First-principles data

With HSE06 on r2SCAN+rVV10 geometries, we obtain for a slab model of the monoclinic HfO2 (-101) surface (P21/c, free-standing, 8 cation layers) (with 1 HF taken up on each face per 35 Å² cell) (remark: not checked against measurements; sensitive to the arrangement of H) an abs. face-to-face vacuum-level offset of 0.00 eV and an ionisation energy minus that of the adsorbate-free film (taken from the bulk valence band edge, mean of both sides) of 0.72 eV.
Calculations on a free-standing (011) film of 8 cation layers cut from antipolar orthorhombic (Pbca) ZrO2 (indexed on a 10.1 × 5.3 × 5.1 Å cell, with 3 H2O taken up on each face per 74 Å² cell) with PBEsol on r2SCAN+rVV10 geometries (remark: not checked against measurements; sensitive to the arrangement of H) yield an abs. face-to-face vacuum-level offset of 0.03 eV.
With PBEsol on r2SCAN+rVV10 geometries, we obtain for a slab model of the tetragonal Hf0.5Zr0.5O2 (101) surface (P42/nmc, free-standing, 5 cation layers) (indexed on a 3.6 × 3.6 × 5.2 Å cell, Hf and Zr in alternate planes, with 1 NH3 taken up on each face per 45 Å² cell) (remark: not checked against measurements; it may have no barrier to the lower form; sensitive to the arrangement of H; only metastable) an abs. face-to-face vacuum-level offset of 0.18 eV.
With r2SCAN on r2SCAN+rVV10 geometries, we obtain for a free-standing rutile (P42/mnm) TiO2(001) slab with 10 cation layers (2×2 cell, with 4 HCl taken up on each face per 84 Å² cell) (remark: not checked against measurements; sensitive to the arrangement of H) an abs. face-to-face vacuum-level offset of 0.02 eV.
With PBEsol on r2SCAN+rVV10 geometries, we obtain for the 8-cation-layer CeO2(110) slab (fluorite, Fm-3m) in vacuum (with 1 H2O taken up on each face per 42 Å² cell) (remark: not checked against measurements; sensitive to the arrangement of H) an abs. face-to-face vacuum-level offset of 0.05 eV.
Calculations on an unsupported slab model of β-Ga2O3(100) built from 6 cation layers of the C2/m crystal (indexed on a 12.2 × 3.0 × 5.8 Å cell, 2×1 cell, with 1 H2O taken up on each face per 35 Å² cell) with r2SCAN+rVV10 (remark: not checked against measurements; sensitive to the arrangement of H) yield an abs. face-to-face vacuum-level offset of 0.01 eV and an ionisation energy minus that of the adsorbate-free film (taken from the bulk valence band edge, mean of both sides) of -0.78 eV.
With r2SCAN on r2SCAN+rVV10 geometries, we obtain for a free-standing rutile (P42/mnm) SnO2(101) slab with 6 cation layers (with 3 HF taken up on each face per 27 Å² cell) (remark: not checked against measurements; some molecules are loosely bound and turn easily; sensitive to the arrangement of H) an abs. face-to-face vacuum-level offset of 0.00 eV.